the reaction RuCl2(CO)3* + O* → RuCl2(CO)2* + CO2* on Ru(0001) was studied in rev-vdW-DF2 (remark: this method puts whole depositions too far uphill), where its energy change of the surface reaction, each species adsorbed on its own equals 0.75 eV.